DFT results

Calculations on Al2AgCuS2Se2 (P1) with PW91 (remark: doubtful: it includes the strain energy of another functional's geometry) yield an alloy formation enthalpy from the Cc parent compounds CuAlSSe and AgAlSSe of 10.86 meV atom⁻¹.